First-principles data

formula, space group, system, method, remark, result
trigonal V2ZrS5Te, "P3m1, no. 156", cell parameters taken from V2MoS5Te, rVV10, -, magnetic moment 0.18 μB/atom
orthorhombic Ni2Al, "Cmc2_1, no. 36", at a pressure of 5 GPa, r²SCAN-L, -, volume 11.5 Å³/atom
MgGa2SiN4, I-42m, "+3% biaxial strain in the (001) plane, other dimensions held", r²SCAN, -, mean distance to the nearest neighbour 1.875 Å; shortest distance from Si to its first shell of neighbours 1.776 Å; longest distance from Si to its first shell of neighbours 1.776 Å
NaCl-type SnSe, -, "ε_[111] = -3%, uniaxial", GGA-PBEsol, without LO-TO splitting, highest zone-center phonon 60 cm-1
trigonal PdCuNiSn2, "P3m1, no. 156", -, GGA-PBEsol, -, formation energy -0.22 eV/atom
monoclinic Bi3SbO2S4, "Cm, no. 8", -, GGA-PBEsol, -, static dielectric constant 63.9
tetragonal BeCdGe2As4, "I-42m, no. 121", -, HSE, doubtful: the gap is so narrow that the bands may be inverted, hole mass (harmonic mean over directions) 0.101 m_e
rhombohedral GaAuBi2, "R3m, no. 160", at a pressure of 1.5 GPa, r²SCAN-L, -, volume 31.7 Å³/atom
monoclinic Na2MnSnSTe3, "Cm, no. 8", -, vdW-DF, -, density of states within about 0.2 eV of the Fermi level 0.222 states/eV per atom; spin polarisation near the Fermi level -7.78 %; largest spin moment on one atom 3.936 μB
orthorhombic HfMoZrCN2, "Cmcm, no. 63", at a pressure of 16 GPa, r²SCAN, -, volume 11.0 Å³/atom
cubic Fr2MnCl6, "Fm-3m, no. 225", -, HSE, -, formation energy -1.53 eV/atom
LaBiO2Te, I4mm, -, DFT-LDA, -, electron effective mass 0.17 m_e